DFT results

With PBEsol ΔSCF on r2SCAN+rVV10 geometries, we obtain for an O atom (in a molecule with no bond to the surface; bonded to H and C; accepting 2 H bonds from O, donating an H bond to O) of intact adsorbed EtOH on hydroxylated α-cristobalite SiO₂(101) (single silanols, 4.9 OH/nm²) (adsorbed at an areal density of 0.61/nm²) (remark: its lab check passed, but had no case like this) a core-level O 1s binding energy (from the vacuum level of the adsorbate-free surface, calibrated to one measured line) of 538.97 eV and a core-level O 1s binding-energy shift (relative to the substrate's own line) of 1.03 eV.

With r2SCAN ΔSCF on r2SCAN+rVV10 geometries, we obtain for an O atom (bonded to C, and to Al of the surface; one of 2 alike) of intact adsorbed CoCp(CO)2 on bare, unpassivated (0001) surface of the α polymorph of Al₂O₃ (adsorbed at an areal density of 0.73/nm²) (remark: its lab check passed, but had no case like this; less sure, as electrons probably drifted into a level that the hole pulls down) a core-level O 1s binding energy (from the vacuum level of the adsorbate-free surface, calibrated to one measured line) of 539.83 eV, a core-level O 1s binding-energy shift (relative to the substrate's own line) of 4.49 eV and a final-state (screening) part of the O 1s shift (relative to the substrate's own line) of 0.00 eV.